* TiMoC (I-4m2), (100) face, t_film = 6.3 Å: r²SCAN work function 3.96 eV
* ordered Hf₀.₅Zr₀.₅S₂ (P2/m), nanosheet, 3L: vdW-DF-cx ionization energy 6.27 eV
* Mn₂CoNi (P4/mmm): PW91 density of states within about 0.2 eV of the Fermi level 0.743 states/eV per atom, mean Fermi velocity 2.663 10⁵ m/s, spin polarisation near the Fermi level 44.96 %, largest spin moment on one atom 3.180 μB
* Pb3CdSeTe3 (Amm2): GGA-PBEsol lattice constant a 4.509 Å, lattice constant b 12.21 Å, lattice constant c 9.145 Å, density 7.885 g/cm³, mean distance to the nearest neighbour 2.915 Å, mean distance from Cd to its 4 nearest neighbours 2.896 Å
* Al2SbAs (P-4m2), Pb substituting for Al, 1 in 16: GGA-PBE lattice constant a 4.267 Å, lattice constant c 6.029 Å, mean distance from the doped site to its 4 nearest neighbours 2.885 Å, change in volume per atom 2.471 %
* HgZn2S2Se (P3m1): GGA-PBE calculated gap between filled and empty levels 0.000 eV
* YPtGa₃ (I-4m2), (100) face, t_film = 6.1 Å: GGA-PBE density of states within about 0.2 eV of the Fermi level 0.502 states/eV per atom
* rutile RuO₂, (001) face, t_film = 15.5 Å: GGA-PBEsol surface energy 1.97 J/m2
* Cd₄ZnHgSSe₅ (P1): r²SCAN hole mass (harmonic mean over directions) 0.238 m_e, energy of mixing from Cd4Hg2SSe5 and Cd4Zn2SSe5 in the Cm structure -1.973 meV/atom
* face-centered cubic Li, (001) face, t_film = 19.4 Å: WC density of states within about 0.2 eV of the Fermi level 0.490 states/eV per atom
* ordered Sn₀.₇₅Ge₀.₂₅O₂ (Immm), As at the O position (site 3 of 3), 1 out of 16: AM05 (remark: doubtful) net spin moment of the cell 0.380 μB, largest spin moment on one atom 0.051 μB
* Ge₇C (P-43m): PET-OMat-S (machine-learned potential) longitudinal speed of sound in a polycrystal 4.930 km/s, transverse speed of sound in a polycrystal 2.869 km/s, elastic Debye temperature 346.2 K
* AgInTe₂ (R-3m), (11-20) face, t_film = 4.2 Å: optB88-vdW (remark: doubtful: it includes the strain energy of another functional's geometry) surface energy 0.32 J/m2
* In₃NPAs (P3m1): r²SCAN density of states within about 0.2 eV of the Fermi level 0.093 states/eV per atom
* LiCaMg₃B₃N₆ (R-3m): GGA-PBEsol mean electronic relative permittivity 4.750, long-wavelength refractive index (mean over directions) 2.179, birefringence (extraordinary less ordinary index) 0.102
* MoP₂ (Cmc2₁), (010) face, t_film = 16.8 Å: r²SCAN work function 4.90 eV